At the PET-OMAD-S (machine-learned potential) level, Be3MgSe4 in P-43m shows an average volume per atom of 19.1 Å3/atom.
According to r²SCAN, AlMnB in C2/m (+1.2% (001) biaxial strain) has a unit cell dimension a of 7.622 Å, a unit-cell parameter b of 2.963 Å, a lattice parameter c of 5.546 Å, a mass density of 4.920 g/cm3, a ⟨d_NN⟩ of 1.984 Å and a shortest Al nearest-neighbour distance of 2.170 Å.
According to r²SCAN, RbSbF4 in C2 (cell parameters taken from CsSbF4) has a ⟨d_NN⟩ of 2.146 Å and a ⟨d⟩ from the Rb site to its 8 NNs of 3.079 Å.
According to HSEsol, AlCu2Sr2 in R-3m (+2.4% biaxial strain in (0001), no Poisson relaxation) has a computed band gap of 0.00 eV.